## In5N2PSbAs in Cm
HSE06 hybrid DFT results
density of states within about 0.4 eV of the Fermi level: 0.054 states/eV per atom
energy of mixing from In5N2PAs2 and In5N2PSb2 in the Cm structure: 0.271 meV/atom

## Ni5Sn in Cmmm
SevenNet-l3i5 (machine-learned potential) results
energy of formation: -0.12 eV/atom

## SrInF$_6$ in Fm$\bar{3}$m, no. 225, lattice fixed to that of CaInF$_6$
MGGAC results
density of states within about 0.2 eV of the Fermi level: 1.916 states/eV per atom

## Ag$_2$CdSnTe$_4$ in I$\bar{4}$2m, no. 121
PET-OMat-S (machine-learned potential) results
remark: without LO-TO splitting
top optical phonon: 170 cm-1

## PtSi$_2$ in Fm$\bar{3}$m, no. 225
optB88-vdW results
volume: 16.6 Å³/atom

## Ti2Pt2NiCuAl2 in P-4m2
LAK results
density of states within about 0.2 eV of the Fermi level: 0.571 states/eV per atom

## Mn$_2$FePt$_9$ in P$\bar{3}$m1, no. 164
DFT (PBEsol) results
density of states within about 0.4 eV of the Fermi level: 0.815 states/eV per atom
spin polarisation near the Fermi level: 4.05 %
shear modulus (Hill average): 105.8 GPa
Young's modulus (Hill average): 278.9 GPa
elastic constant C11: 418.2 GPa
elastic constant C12: 186.1 GPa

## Zr$_4$P$_2$Se$_3$S in Pm, no. 6, uniaxially strained by -1.5% along [100]
MS-B86bl results
theoretical band gap: 0.00 eV

## KTlH$_2$Cl$_4$ in I422, no. 97
DFT (PBEsol) results
mean electron mass: 0.57 m_e

## Sc2InBN4 in Pm
AM05 results
mean electron mass: 0.20 m_e

## PdMnO$_2$ in R$\bar{3}$m, no. 166, lattice fixed to that of PdCoO$_2$
r2SCAN meta-GGA results
lowest optical phonon at the zone centre (negative if imaginary): 130.9 cm⁻¹

## HfTiCN in R3m, no. 160
SevenNet-0 (machine-learned potential) results
volume: 11.1 Å³/atom

## Ru$_2$PtGa$_4$ in I4/mmm, no. 139
PET-OMat-S (machine-learned potential) results
elastic constant C44: 66.90 GPa
Poisson's ratio (Hill average): 0.330
longitudinal speed of sound in a polycrystal: 4.703 km/s
transverse speed of sound in a polycrystal: 2.369 km/s
elastic Debye temperature: 315.5 K

## Ca$_3$SiO$_5$ in P$\bar{4}$3m, no. 215
r2SCAN+D4 results
static permittivity: 10.0

## BaYSe$_2$F in P4/mmm, no. 123
PET-MAD-S 1.6+D3(BJ) (machine-learned potential) results
elastic constant C44: 18.95 GPa
Poisson's ratio (Hill average): 0.263
longitudinal speed of sound in a polycrystal: 4.562 km/s
transverse speed of sound in a polycrystal: 2.588 km/s
elastic Debye temperature: 285.6 K

## Si3C in Imm2, -4.5% biaxial strain in the (001) plane, other dimensions held
DFT (PBEsol) results
density of states within about 0.2 eV of the Fermi level: 0.260 states/eV per atom
energy relative to the unstrained cell: 48.02 meV/atom
mean in-plane stress, positive in tension: -12.42 GPa

## FePt2Sb in I4/mmm, on the lattice of FeRh2Sb
SevenNet-l3i5 (machine-learned potential) results
remark: without LO-TO splitting
top optical phonon: 221 cm-1

## Hf$_4$Ru in I4/m, no. 87
PET-MAD-S 1.6 (machine-learned potential) results
shear modulus (Hill average): 44.00 GPa
Young's modulus (Hill average): 116.4 GPa
elastic constant C11: 169.7 GPa
elastic constant C12: 69.83 GPa
elastic constant C13: 78.79 GPa
elastic constant C33: 194.4 GPa

## smithsonite (ZnCO3) in R-3c, -3% biaxial strain in the (11-20) plane
DFT (PBEsol) results
energy relative to the unstrained cell: 12.05 meV/atom
mean in-plane stress, positive in tension: -7.223 GPa

## Al$_4$GeO$_8$ in C2/m, no. 12, uniaxially strained by +1% along [100]
DSH results
theoretical band gap: 8.01 eV

## Ta2Mo3W in Cmmm
r2SCAN+SOC results
density of states within about 0.4 eV of the Fermi level: 0.499 states/eV per atom
energy of mixing from Ta5W and Mo5W in the Cmmm structure: -156.1 meV/atom

## Ag$_2$GaAlS$_4$ in I$\bar{4}$, no. 82
PBEsol+D3 results
theoretical smallest direct gap: 1.629 eV

## half-Heusler ScNiBi in F$\bar{4}$3m, no. 216
DFT (PBEsol) results
volume: 19.5 Å³/atom

## Mg$_2$Zn$_2$SnGeO$_8$ in C2/m, no. 12
r2SCAN meta-GGA results
volume: 10.9 Å³/atom